With HSE, we obtain for Ga₂Al₄P₃As₃ in P3m1, No. 156 a calculated lowest direct bandgap of 2.216 eV. Calculations on Y2SiS in P4/mmm with HSE (remark: without LO-TO splitting) yield a highest Γ-point phonon frequency of 311 cm⁻¹. Calculations on Zr₂TiCu in P4/mmm, No. 123 (+2% biaxial strain in the (100) plane) with GGA-PBEsol yield a DOS within ~0.2 eV of E_F of 0.792 states/eV per atom, an average electron speed at the Fermi level of 2.870 10⁵ m/s, a strain energy of 8.741 meV atom⁻¹ and a ⟨σ_∥⟩ (tension positive) of 3.788 GPa. With r2SCAN+D3(BJ), we obtain for Sb4Se3 in R-3m (at 2 GPa) (remark: doubtful: the gap is so narrow that the bands may be crossed or inverted) a calculated lowest direct bandgap of 0.033 eV.